DFT results

[LDA] hexagonal TiMoGe2 (P-6m2), +2.4% biaxial strain parallel to (0001), zero out-of-plane strain: density of states within about 0.2 eV of the Fermi level = 0.639 states/eV per atom, mean Fermi velocity = 3.439 10⁵ m/s, energy relative to the unstrained cell = 16.08 meV/atom, mean in-plane stress, positive in tension = 6.931 GPa
[PBE+D3(BJ)] trigonal ordered Hf0.5Zr0.5S1.5Se0.5 (P3m1), under biaxial strain of +2.4% in the (0001) plane (remark: without LO-TO splitting): highest zone-center phonon frequency = 315 cm-1
[LDA] Ti3Co3GeSi2 (P-6), +1.2% uniaxial strain along [1-100]: mean transverse strain = -0.354 %
[PET-MAD-S 1.6 (machine-learned potential)] In4BP3Sb2 (R3m) (remark: without LO-TO splitting): highest zone-center phonon frequency = 563 cm-1
[GGA-PBE] monoclinic Sn3Ge4S7 (C2/m): density = 4.667 g/cm³, mean distance to the nearest neighbour = 2.712 Å, lattice constant a = 17.29 Å, lattice constant b = 3.955 Å, lattice constant c = 9.796 Å, β of the conventional cell = 112.3 °
[rev-vdW-DF2] ordered W0.5Mo0.5S2, two-dimensional crystal, biaxially strained in plane by -1.5%: computed band gap = 1.76 eV
[PET-OMat-S (machine-learned potential)] monoclinic SnAl6 (C2/m): bulk modulus = 61 GPa
[r²SCAN+D3(BJ)+SOC] monoclinic ordered BaAl2As0.5P1.5 (P21): computed smallest direct gap = 1.392 eV